First-principles data

Crystal	Space group	Case	Method	Result
trigonal Ni₁₁Au₆Si (0001)	P3̄	slab: large	RPBE	Ead of O using RPBE 2.74 eV; OOH adsorption energy (RPBE) 4.54 eV; E_ads(O) − E_ads(OOH) (RPBE) -1.79 eV
hexagonal Ti₅HgB₈	P6̄m2	-	r²SCAN	area-weighted mean surface energy from the Wulff construction 2.54 J/m2; Wulff area ratio A_{hkl}/A_total for the dominant form 41 %; degree of flatness of the equilibrium particle shape 1.75; particle elongation (Gibbs–Wulff construction) 1; Wulff crystal sphericity 0.88; formation energy at a particle size of 5 nm -0.752 eV per atom
orthorhombic SiC	Pbca	-	r²SCAN	formation energy with respect to competing phases 91 meV/atom
tetragonal TiVSbO₆	P4̄2₁m	-	r²SCAN+U	rigidity modulus 108 GPa; modulus of elasticity in tension 279 GPa
rhombohedral Na₈SnO₆	R3̄	point defect Hᵢ	the study of a defect in DD-RSH-CAM (with r²SCAN's lattice and size correction)	EC − ED of interstitial hydrogen (DD-RSH-CAM) 1.00 eV; DD-RSH-CAM acceptor ionisation energy of the defect, measured from the valence band edge 4.55 eV; distance of the deepest charge transition level from the closer band edge, calculated with DD-RSH-CAM 1.00 eV; DD-RSH-CAM defect formation energy of the +1 hydrogen interstitial at the valence band edge (relative to gaseous H₂) -3.65 eV
Mo6Re	C2/m	-	r²SCAN	rigidity modulus 126 GPa; modulus of elasticity in tension 330 GPa
B6AsN4	P-3	-	r²SCAN	total magnetic moment per atom 0.0 μB/atom
tetragonal Rh₂TiIn	P4/mmm	-	r²SCAN	B0 191 GPa